1. tetragonal Mn₃RuSi [P4/nmm]: the filling of voids (a learned potential's choice of filling) number of N atoms inserted per formula unit 0.5
2. tetragonal Mn₂Ti₇Nb₂N₉ [I4/mmm]: r2SCAN volume 10.1 Å^3/atom
3. monoclinic Sn₃NbTe₅ [Cm]: r2SCAN+rVV10 volume 30.9 Å^3/atom
4. Lu6CdSnO12 [Pcca]: HSE06 computed bandgap energy 4.01 eV
5. tetragonal CoPdZn₂ [P4/mmm], double counting: fixed, bands: r2scan, kelvin: 600: r2SCAN+DMFT at 600 K with a fixed double counting magnetic-ion contribution to the states at the poorer edge of the DMFT gap (0 if there is no gap or a wide band sets it) 0.00 %
6. hexagonal NaMoRe₂O₆ [P6₃/mcm]: r2SCAN computed bandgap energy 0.00 eV
7. tetragonal PdHg₂ [P4/mmm]: r2SCAN+rVV10 net magnetic moment μ 0.00 μB/atom
8. orthorhombic LaMnSi₂ [Cmcm]: r2SCAN bulk modulus B_0 85 GPa
9. triclinic YBiO [P1̄]: r2SCAN+rVV10 volume 21.8 Å^3/atom
10. monoclinic InOF [P2₁/m]: r2SCAN+rVV10 D_calc 6.64 g/cm^3, E_coh 4.43 eV per atom; vs experimental value: InOF (Fddd): density = 6.6 g/cm³
11. cubic Sc₄Si₃ [I4̄3m]: r2SCAN heat of formation -0.55 eV per atom
12. CsNaAu2 [R-3m]: r2SCAN+rVV10 shear modulus μ 10.3 GPa, Young's modulus 26.8 GPa
13. CaNi3Se4 [Imm2]: r2SCAN D_calc 5.91 g/cm^3, energy above the lowest-energy combination of other phases 52 meV per atom, E_coh 4.06 eV per atom, DOS at E_F 0.07 per eV per atom
14. triclinic Co₂MnSiO₆ [P1̄]: r2SCAN+U (remark: the magnetic order is undecided) largest site-resolved magnetic moment 2.62 μB, spontaneous magnetization 0.35 T, min(E_non-FM) − E_FM -23 meV per magnetic atom
15. tetragonal Mn₄Rh₂IrGa [I4̄m2], (116) slab: r2SCAN surface energy 1.86 J/m2
16. Zr2PtSb4 [C2/m]: r2SCAN+rVV10 heat of formation -0.62 eV per atom
17. monoclinic Rb₂FeAl₃ [C2/m]: r2SCAN heat of formation -0.06 eV per atom
18. BiCuVO6 [P-1]: r2SCAN+rVV10 volume 11.8 Å^3/atom
19. hexagonal Mg₃SbN [P6₃/mmc]: r2SCAN volume 16.8 Å^3/atom
20. tetragonal LaAl₂Si₂ [I4/mmm]: r2SCAN heat of formation -0.41 eV per atom
21. CaHg2As2 [P-3m1]: r2SCAN+rVV10 shear modulus μ 19 GPa, Young's modulus 52 GPa
22. tetragonal MnNbO₄ [I4₁md]: r2SCAN+U largest site-resolved magnetic moment 3.39 μB, spontaneous magnetization 0.69 T, min(E_non-FM) − E_FM 9 meV per magnetic atom
23. monoclinic Hf₂GeO₂ [C2/m]: r2SCAN heat of formation -2.50 eV per atom
24. LiFeSe2 [I-42d]: r2SCAN+rVV10 bulk modulus B_0 39 GPa
25. triclinic LiLa₂V₃O₆(CO₃)₂ [P1̄]: r2SCAN (remark: the magnetic order is undecided) net magnetic moment μ 0.10 μB/atom
26. tetragonal Mn₂PtAl [I4̄m2]: r2SCAN net magnetic moment μ 0.00 μB/atom
27. orthorhombic Hf₂TiO₅ [Pca2₁]: r2SCAN+U D_calc 8.54 g/cm^3
28. Na2SrGe [Fm-3m], (100) surface: r2SCAN (remark: perhaps lowered by a distortion) surface energy 0.55 J/m2
29. MnSnAs2 [I-42d]: r2SCAN+rVV10 heat of formation -0.22 eV per atom
30. GdZrO4 [P-1]: r2SCAN (remark: the magnetic order is undecided) largest site-resolved magnetic moment 6.85 μB, spontaneous magnetization 0.00 T, min(E_non-FM) − E_FM -1 meV per magnetic atom
31. KNbSe2 [P63/mmc], (0001) surface: r2SCAN+rVV10 work function φ 2.08 eV
32. cubic Fe₃Al [Pm3̄n], (100) slab: r2SCAN surface energy 2.18 J/m2